Calculated properties

Calculations on Hg2MgTe3 (0 1 0) [Imm2] (d_slab = 6.9 Å) with HLE16 yield an EA of 5.02 eV.